Calculations on Zn2Hg4STe5 in P3m1 with AM05 (remark: doubtful: it includes the strain energy of another functional's geometry) yield a formation energy of -0.22 eV per atom. Calculations on ordered CaZn1.5Cd0.5Se2Te in P1, no. 1 with r2SCAN+D3(BJ) (remark: doubtful: it includes the strain energy of another functional's geometry) yield a formation energy of -1.09 eV per atom. With TM, we obtain for In3SbSeS in Cmcm, no. 63 (remark: doubtful: it includes the strain energy of another functional's geometry) a formation energy of -0.33 eV per atom. With HSE06 hybrid DFT, we obtain for ordered Cd0.5Zn0.5SiP2 in I-4, no. 82 a formation energy of -0.32 eV per atom. With SCAN+rVV10, we obtain for InSi3C3N in Pm, no. 6 a formation energy of -0.27 eV per atom. With PET-OMAD-S (machine-learned potential), we obtain for Zr2TaRu6In3 in Cmmm, no. 65 a formation energy of -0.36 eV per atom. With DFT (PBEsol), we obtain for CaIn4Bi2 in C2/m, no. 12 a formation energy of -0.22 eV per atom. With PET-OMat-S+D3(BJ) (machine-learned potential), we obtain for LuClI2 in P21/m a formation energy of -1.94 eV per atom. With DFT-LDA, we obtain for Zn6SSeTe4 in P3m1, no. 156 (remark: doubtful: it includes the strain energy of another functional's geometry) a formation energy of -0.49 eV per atom. Calculations on CaLaAuCu in Amm2 with r2SCAN+rVV10 yield a formation energy of -0.47 eV per atom. Calculations on ScInSe2 in R-3m, no. 166 with DFT-LDA (remark: doubtful: it includes the strain energy of another functional's geometry) yield a formation energy of -1.19 eV per atom. Calculations on Al2Se2S in Cm, no. 8 with PBEsol+D3(BJ) (remark: doubtful: it includes the strain energy of another functional's geometry) yield a formation energy of -0.95 eV per atom. With HSE06 hybrid DFT, we obtain for Ta2TiMo9 in Immm a formation energy of -0.11 eV per atom. With revTPSS, we obtain for MoNi in Pmma, no. 51 (remark: doubtful: it includes the strain energy of another functional's geometry) a formation energy of -0.02 eV per atom. With PET-OMat-S (machine-learned potential), we obtain for TaRuAs in F-43m, no. 216 a formation energy of -0.36 eV per atom. Calculations on MoPt3Zn2 in P4/mmm, no. 123 with PET-OMat-S (machine-learned potential) yield a formation energy of -0.47 eV per atom. Calculations on MgPtGa3 in I4mm with r2SCAN meta-GGA yield a formation energy of -0.43 eV per atom. With DFT-LDA, we obtain for La2CuSi in Pmm2 (remark: doubtful: it includes the strain energy of another functional's geometry) a formation energy of -0.37 eV per atom. Calculations on Sr4BiTeSBr in I-4m2, no. 119 with HSE06 hybrid DFT yield a formation energy of -1.80 eV per atom. Calculations on ordered MoS0.75Se0.75Te0.5 in P3m1, no. 156 with DFT-LDA (remark: doubtful: it includes the strain energy of another functional's geometry) yield a formation energy of -0.52 eV per atom. Calculations on Ce2Rh in R-3m with r2SCAN meta-GGA yield a formation energy of -0.44 eV per atom. With DFT (PBEsol), we obtain for Sc3AgAl2 in P4/mmm, no. 123 a formation energy of -0.41 eV per atom. With HSE06 hybrid DFT, we obtain for PdAl2Se4 in I-42m a formation energy of -0.66 eV per atom. Calculations on LaZrSi in P4/nmm, no. 129 with HSE06 hybrid DFT (remark: doubtful: it includes the strain energy of another functional's geometry) yield a formation energy of -0.65 eV per atom. Calculations on NaBaP in P4/nmm, no. 129 with r2SCAN meta-GGA yield a formation energy of -0.96 eV per atom. With r2SCAN meta-GGA, we obtain for PtAg2Cu4 in I4/mmm, no. 139 a formation energy of 0.11 eV per atom. With r2SCAN meta-GGA, we obtain for ordered CoSn1.5Ge0.5 in Pn-3m, no. 224 a formation energy of 0.08 eV per atom. With r2SCAN meta-GGA, we obtain for Fe2Pt3Co in C2/m a formation energy of -0.32 eV per atom. Calculations on Al4GaN5 in R-3m with PET-MAD-S 1.6 (machine-learned potential) yield a formation energy of -1.23 eV per atom. With DFT (PBEsol), we obtain for ordered Mg0.25Cd0.5Zn0.25Se in P-42m, no. 111 a formation energy of -0.75 eV per atom. With DFT (PBEsol), we obtain for TaInSe2 in P-6m2, no. 187 a formation energy of -0.67 eV per atom. Calculations on Li2TeI6 in P-31m with optB88-vdW yield a formation energy of -1.10 eV per atom.